Calculated properties

When KLiTa4Te3(010) surface (space group #63) is calculated with DFT-r2SCAN (remark: on the Te side of (010), next to Ta and Te), the activation barrier E_a for dissociative adsorption of H2(g) calculated with the r2SCAN functional is 2.08 eV, the energy of the H2 dissociation transition state with the r2SCAN functional is 2.08 eV and the adsorption energy ΔE_ads of H2 dissociated into neighboring fragments, calculated with r2SCAN is 1.78 eV. When Ti6TaV7S26(0001) surface (space group #147) is calculated with DFT-r2SCAN (remark: on the Ta side of (0001), next to Ta), the activation barrier E_a for dissociative adsorption of H2(g) calculated with the r2SCAN functional is 0.06 eV, the dissociation barrier of adsorbed H2 (r2SCAN) is 0.39 eV, the energy of the H2 dissociation transition state with the r2SCAN functional is 0.06 eV and the adsorption energy ΔE_ads of H2 dissociated into neighboring fragments, calculated with r2SCAN is -0.49 eV. We ran the study of a molecule's splitting in DFT (r2SCAN, on a path from the gas that only a learned potential relaxed) on Re3GeAs6(211) surface (space group #139) (remark: on (211)) and found that its activation barrier E_a for dissociative adsorption of H2(g) calculated with the r2SCAN functional is 0 eV. We ran DFT-r2SCAN on Co2GeAs(101) surface (space group #31) (remark: on the Ge side of (101), nearest to Co) and found that its activation barrier E_a for dissociative adsorption of H2(g) calculated with the r2SCAN functional is 0.07 eV. We ran DFT-r2SCAN on half-Heusler lithium magnesium nitride(110) surface (remark: on (110), next to Li) and found that its activation barrier E_a for dissociative adsorption of H2(g) calculated with the r2SCAN functional is 0.06 eV, its dissociation barrier of adsorbed H2 (r2SCAN) is 0.15 eV and its energy of the H2 dissociation transition state with the r2SCAN functional is 0.06 eV. When the (110) surface of Ta5Sb4 (space group I4/m) is calculated with DFT-r2SCAN (remark: on (110), with the saddle 0.02 eV below the gas), the activation barrier E_a for dissociative adsorption of H2(g) calculated with the r2SCAN functional is 0 eV. We ran DFT-r2SCAN on Rh2InGa(102) surface (space group #123) (remark: on (102), with the saddle 0.51 eV below the gas) and found that its activation barrier E_a for dissociative adsorption of H2(g) calculated with the r2SCAN functional is 0 eV. When a (01-12) slab of barium zincate (BaZnO2) (space group #152) is calculated with DFT-r2SCAN (remark: on (01−12), next to Ba and O), the activation barrier E_a for dissociative adsorption of H2(g) calculated with the r2SCAN functional is 0.17 eV, the dissociation barrier of adsorbed H2 (r2SCAN) is 0.29 eV and the energy of the H2 dissociation transition state with the r2SCAN functional is 0.17 eV. We ran DFT-r2SCAN on RhPdAuIn2(511) surface (space group #65) (remark: on (511), nearest to Rh) and found that its activation barrier E_a for dissociative adsorption of H2(g) calculated with the r2SCAN functional is 0.04 eV. We ran DFT-r2SCAN on Hf3GeO8(001) surface (space group #121) (remark: on the second side of (001), next to Hf and O) and found that its activation barrier E_a for dissociative adsorption of H2(g) calculated with the r2SCAN functional is 0.63 eV, its dissociation barrier of adsorbed H2 (r2SCAN) is 0.74 eV, its energy of the H2 dissociation transition state with the r2SCAN functional is 0.63 eV and its adsorption energy ΔE_ads of H2 dissociated into neighboring fragments, calculated with r2SCAN is 0.51 eV. We ran DFT-r2SCAN on the (100) surface of SnSe2 (space group Fd-3m) (remark: on (100), next to Se) and found that its activation barrier E_a for dissociative adsorption of H2(g) calculated with the r2SCAN functional is 1.02 eV, its energy of the H2 dissociation transition state with the r2SCAN functional is 1.02 eV and its adsorption energy ΔE_ads of H2 dissociated into neighboring fragments, calculated with r2SCAN is 0.50 eV. We ran DFT-r2SCAN on TiRuTe(110) surface (space group #216) (remark: on (110), with the saddle 0.14 eV below the gas) and found that its activation barrier E_a for dissociative adsorption of H2(g) calculated with the r2SCAN functional is 0 eV. We ran DFT-r2SCAN on Mg3Ni2Sn(111) surface (space group #227) (remark: on (111), next to Mg and Ni) and found that its activation barrier E_a for dissociative adsorption of H2(g) calculated with the r2SCAN functional is 0.47 eV, its energy of the H2 dissociation transition state with the r2SCAN functional is 0.47 eV and its adsorption energy ΔE_ads of H2 dissociated into neighboring fragments, calculated with r2SCAN is -0.75 eV. We ran the study of a molecule's splitting in DFT (r2SCAN, on a path from the gas that only a learned potential relaxed) on K5NbO5(010) surface (space group #15) (remark: on (010)) and found that its activation barrier E_a for dissociative adsorption of H2(g) calculated with the r2SCAN functional is 0 eV. When the (011) surface of CoNi3Ge4 (space group Pm) is calculated with DFT-r2SCAN (remark: on the first side of (011), nearest to Co), the activation barrier E_a for dissociative adsorption of H2(g) calculated with the r2SCAN functional is 0.12 eV. When Rb3Cr7O12(001) surface (space group #12) is calculated with DFT-r2SCAN (remark: on (001), next to Cr and O), the activation barrier E_a for dissociative adsorption of H2(g) calculated with the r2SCAN functional is 0.19 eV, the dissociation barrier of adsorbed H2 (r2SCAN) is 0.33 eV and the energy of the H2 dissociation transition state with the r2SCAN functional is 0.19 eV.